First-principles data

Q: What does the spin-polarised Bethe-Salpeter equation (on G0W0's levels from HSE06) give for Ti2O3 [Pbcn, No. 60]?
A: The energy of the lowest d-d exciton by the Bethe-Salpeter equation is 0.33 eV.